Task: estimate the rev-vdW-DF2 result for the surface reaction SiHCl3_ad → SiHCl2_ad + Cl_ad on Si-terminated NbSi2(10-12) in the presence of 16.3 coadsorbed F per nm² (surface cell area 1.53 nm²) (remark: this method missed its lab check on clean surfaces' barriers; the layer has a lower arrangement that the search missed; the barrier may be too high, as the path starts above the reactants' lowest state; the surface itself rearranges; the layer rearranges into a higher form than its reference, and a lower one may exist; may include a further rebuilding of the surface; the clean surface's value is doubtful).
Answer: energy of the transition state less that on the clean surface, both relative to the gas 4.25 eV

Q: What does r²SCAN ΔSCF on r²SCAN+rVV10 geometries give for a surface Ti atom (bonded to H and 8 Si, and to Si of the adsorbate; level with the adsorbate-free surface's top heavy atom) beside intact adsorbed SiH2 on clean (001) face of TiSi2 in the C54 structure (surface coverage 0.64 nm⁻²) (remark: its lab check passed, but had no case like this; the thin slab distorts; the surface is metastable, as it has a lower form; its calibration, in a metal, may not carry over)?
A: The core-level Ti 2p3/2 binding energy (from the Fermi level, calibrated to one measured line) is 453.77 eV.

Task: estimate the DD-RSH-CAM result for the Pd interstitial (Pd_i) in ordered In0.25Al0.75As [#215] (chemically ordered alloy).
Answer: distance from the Pd atom to its nearest neighbour, Al (charge +1) 2.55 Å and distance from the Pd atom to its nearest neighbour, As (charge 0) 2.63 Å

Q: What does ωB97M-V//ωB97X-D3(BJ) give for the gas-phase reaction ZrCl4 + CH3SH → Zr(CH3S)Cl3 + HCl?
A: The Eckart tunneling factor at the highest transition state (100 °C) is 1, the Eckart tunneling factor at the highest transition state (200 °C) is 1, the Eckart tunneling factor at the highest transition state (300 °C) is 1 and the Eckart tunneling factor at the highest transition state (400 °C) is 1.

Q: What does r2SCAN give for Li on W's site in amorphous W39Si23N38 (mean over sites) (remark: not checked against measurements; a learned potential made the glass; some hops differ from the host atom's; sites were chosen for an easy hop of the host's atom)?
A: The binding energy to a neighbouring W vacancy (positive if they attract) is -0.06 eV and the activation energy of the vacancy hop relative to W's own (barrier difference less binding) is -1.32 eV.

Task: estimate the LC-ωPBE-D3(BJ)/SMD//B3LYP-D4 result for the aqueous cleavage of the Si-N bond of SiF3-NHSi(NH2)3 (a cluster model of silicon nitride) by HF2⁻ (3 further explicit waters, etchant at 1 mol/L, associative path) (remark: this method missed its lab check; the change with temperature is unreliable; another path, with a much lower barrier, may be taken instead; ωB97M-V's Si-N barriers are far below those from measured etch rates).
Answer: log10 of the Eyring rate per bond in s⁻¹ (80 °C, 1 mol/L of etchant) 5.7

Task: estimate the result of a mean-field microkinetic model on rev-vdW-DF2 (worse than guessing on published processes) for AB-type Ru-on-Ru(10-11) thermal ALD (A = Ru(acac)3, B = O2) (doses: 10 Pa for 2 s then 100 Pa for 10 s, with 5 s purges, acac: acetylacetonate) (remark: this model missed its lab check; the precursor already loosens a ligand as it lands; the model has no sink for the precursor's carbon, so any that stays limits growth; saturation is unsure, as dense layers rebuild the surface; self-limited growth).
Answer: net Ru growth per cycle (200 °C) 1.3 atoms/nm², net Ru growth per cycle (300 °C) 2.1 atoms/nm² and net Ru growth per cycle (400 °C) 2.4 atoms/nm²

Q: What does RPBE-D3//r²SCAN+rVV10 give for BF3 adsorbed on bare GaN(10-10) (coverage 1.01 per nm², intact) (remark: not checked against measurements; partly dissociated, with a bond stretched by over 18%)?
A: The adsorption energy (negative if bound) is -1.66 eV.